DFT results

compound & symmetry & theory & remark & formation energy [eV per atom] \\
\hline
SnSi4Ge4C & Cm & DFT (LDA) & - & 0.2 \\
Cu₃SbTe₄ & No. 215 & DFT (PBEsol) & - & 0.0 \\
AuInTeSe & No. 99 & DFT (LDA) & doubtful: it includes the strain energy of another functional's geometry & -0.2 \\
Pd₃Zn & No. 225 & PET-OMat-S (machine-learned potential) & - & -0.3 \\
In₂Al₅P₆As & No. 160 & rMS-RPBEl & doubtful: it includes the strain energy of another functional's geometry & -0.5 \\
SnP & No. 36 & r2SCAN+D3(BJ) & - & 0.0 \\
LuNbO4 & I41/amd & hybrid DFT (HSE06) & - & -3.2 \\
CrIrTe & No. 63 & r2SCAN+rVV10 & doubtful: it includes the strain energy of another functional's geometry & -0.2 \\
Mg₃CdHfO₆ & No. 160 & DFT (PBEsol) & - & -2.3 \\
KFeO₃ & No. 221 & RPA@r2SCAN & - & -1.2 \\
Ca₂BiTaO₆ & No. 225 & hybrid DFT (HSE06) & - & -2.3 \\
ZnB₂O₄ & No. 87 & MACE-MPA-0 (machine-learned potential) & - & -2.1 \\
AuSbAs & No. 198 & DFT (r2SCAN) & - & 0.0 \\
Cd₆MnTe₇ & No. 160 & DFT (PBEsol) & - & -0.3 \\
Hf₄InGe & No. 65 & hybrid DFT (HSE06) & doubtful: it includes the strain energy of another functional's geometry & -0.3 \\
V₁₁Mo & No. 71 & hybrid DFT (HSE06) & doubtful: it includes the strain energy of another functional's geometry & 0.0 \\